## ordered Mg0.375Cd0.625Se2 (P1, no. 1), temperature: 600, bands: hse06, carriers: holes, doping: 19
AMSET without the carriers' screening of phonons (r2SCAN's bands fitted to HSE06's, with spin-orbit coupling) results
S (AMSET, p = 10¹⁹ cm⁻³, T = 600 K): 460 μV K⁻¹
(S²σ)_max for hole doping (AMSET, T = 600 K): 15.4 μW/(cm K²)
(S²σ)_max for hole doping along the highest-PF axis (AMSET, T = 600 K): 18.9 μW/(cm K²)
AMSET peak σS² along the most favorable axis divided by σS² along the least favorable axis at equal p-type doping and 600 K: 1.4
ZT_max (p-type, T = 600 K, κph assumed): 0.68

## Cd2SbAs (Pca21), temperature: 600, bands: hse06, carriers: holes, doping: 19
AMSET without the carriers' screening of phonons (r2SCAN's bands fitted to HSE06's, with spin-orbit coupling) results
S (AMSET, p = 10¹⁹ cm⁻³, T = 600 K): 314 μV K⁻¹
(S²σ)_max for hole doping (AMSET, T = 600 K): 21.0 μW/(cm K²)
(S²σ)_max for hole doping along the highest-PF axis (AMSET, T = 600 K): 27.6 μW/(cm K²)
AMSET peak σS² along the most favorable axis divided by σS² along the least favorable axis at equal p-type doping and 600 K: 1.7
ZT_max (p-type, T = 600 K, κph assumed): 0.79

## CuZnAuSiTe4 (I-4, no. 82), temperature: 600, bands: hse06, carriers: holes, doping: 19
AMSET without the carriers' screening of phonons (r2SCAN's bands fitted to HSE06's, with spin-orbit coupling) results
S (AMSET, p = 10¹⁹ cm⁻³, T = 600 K): 361 μV K⁻¹
(S²σ)_max for hole doping (AMSET, T = 600 K): 25.6 μW/(cm K²)
(S²σ)_max for hole doping along the highest-PF axis (AMSET, T = 600 K): 26.1 μW/(cm K²)
AMSET peak σS² along the most favorable axis divided by σS² along the least favorable axis at equal p-type doping and 600 K: 1.1
ZT_max (p-type, T = 600 K, κph assumed): 0.88

## Ag2ZnSiTe4 (I-4), temperature: 600, bands: hse06, carriers: holes, doping: 19
AMSET without the carriers' screening of phonons (r2SCAN's bands fitted to HSE06's, with spin-orbit coupling) results
S (AMSET, p = 10¹⁹ cm⁻³, T = 600 K): 350 μV K⁻¹
(S²σ)_max for hole doping (AMSET, T = 600 K): 17.3 μW/(cm K²)
(S²σ)_max for hole doping along the highest-PF axis (AMSET, T = 600 K): 18.0 μW/(cm K²)
AMSET peak σS² along the most favorable axis divided by σS² along the least favorable axis at equal p-type doping and 600 K: 1.1
ZT_max (p-type, T = 600 K, κph assumed): 0.61

## Ga2Te5 (I4/m, no. 87), temperature: 600, carriers: holes, doping: 19
AMSET, without screening, in r2SCAN with spin-orbit coupling results
S (AMSET, p = 10¹⁹ cm⁻³, T = 600 K): 485 μV K⁻¹

## Ga2Te3 (I-42d, no. 122), temperature: 600, bands: hse06, carriers: holes, doping: 19
AMSET without the carriers' screening of phonons (r2SCAN's bands fitted to HSE06's, with spin-orbit coupling) results
S (AMSET, p = 10¹⁹ cm⁻³, T = 600 K): 390 μV K⁻¹
(S²σ)_max for hole doping (AMSET, T = 600 K): 8.8 μW/(cm K²)
(S²σ)_max for hole doping along the highest-PF axis (AMSET, T = 600 K): 11.6 μW/(cm K²)
AMSET peak σS² along the most favorable axis divided by σS² along the least favorable axis at equal p-type doping and 600 K: 3.6
ZT_max (p-type, T = 600 K, κph assumed): 0.42

## Ba3BiN (R-3m), temperature: 600, bands: hse06, carriers: holes, doping: 19
AMSET without the carriers' screening of phonons (r2SCAN's bands fitted to HSE06's, with spin-orbit coupling) results
S (AMSET, p = 10¹⁹ cm⁻³, T = 600 K): 258 μV K⁻¹
(S²σ)_max for hole doping (AMSET, T = 600 K): 4.3 μW/(cm K²)
(S²σ)_max for hole doping along the highest-PF axis (AMSET, T = 600 K): 5.3 μW/(cm K²)
AMSET peak σS² along the most favorable axis divided by σS² along the least favorable axis at equal p-type doping and 600 K: 2.2
ZT_max (p-type, T = 600 K, κph assumed): 0.23

## CuHg2AlTe4 (I-42m, no. 121), temperature: 600, bands: hse06, carriers: holes, doping: 19
AMSET without the carriers' screening of phonons (r2SCAN's bands fitted to HSE06's, with spin-orbit coupling) results
S (AMSET, p = 10¹⁹ cm⁻³, T = 600 K): 342 μV K⁻¹
(S²σ)_max for hole doping (AMSET, T = 600 K): 13.2 μW/(cm K²)
(S²σ)_max for hole doping along the highest-PF axis (AMSET, T = 600 K): 13.2 μW/(cm K²)
AMSET peak σS² along the most favorable axis divided by σS² along the least favorable axis at equal p-type doping and 600 K: 1.0
ZT_max (p-type, T = 600 K, κph assumed): 0.47